First-principles data

r²SCAN predicts that tetragonal CuGa2O4 (space group #141) has a formation energy of -1.64 eV/atom. In experiments on CuGa2O4 (Fd-3m), the formation enthalpy is -1228 kJ/mol, or -1.8182 eV/atom (298 K). r²SCAN gives Zr2FeIr3 (space group R-3m) a log moment slope with log volume of 0.87 and a hydrostatic bulk modulus of 228 GPa. r²SCAN gives tetragonal BaCa2Zn (space group #123) a resistivity times mean free path along worst axis of 111 ×10⁻¹⁶ Ω m². r²SCAN predicts that orthorhombic MgHf5Ru6 (space group #71) has a reflectance (450 nm) of 45 %, a reflectance (550 nm) of 48 %, a reflectance (633 nm) of 51 % and a reflectance (650 nm) of 50 %. r2SCAN+rVV10 predicts that monoclinic C14H17NO5 (space group #4) has an electrons per atom (filled shells, C 2p) of 2.8, a band centre from the valence band top (filled shells, C 2p) of -4.54 eV, an electrons per atom (filled shells, H 1s) of 0.7, a band centre from the valence band top (filled shells, H 1s) of -5.03 eV, an electrons per atom (filled shells, O 2p) of 4.4 and a band centre from the valence band top (filled shells, O 2p) of -3.65 eV. r2SCAN+rVV10 shifted to the HSE06 gap predicts that FeZr6Br14 (space group Cmce) has a refractive index at 589 nm (along a) of 2.74, a refractive index at 589 nm (along b) of 2.68 and a refractive index at 589 nm (along c) of 2.72. r2SCAN+rVV10 gives monoclinic C5H7Br2ClN2O (space group #14) a distance to the next valence band of 0.00 eV. r2SCAN+rVV10 shifted to the HSE06 gap predicts that orthorhombic RbTlAu2Se2 (space group #38) has a calculated onset above band gap of 0.18 eV, an onset of direct absorption at 10 per μm of 2.96 eV, a direct absorption at 589 nm of 1.7 per μm and an efficiency of an ideal solar cell 0.5 μm thick by direct absorption of 22.8 %.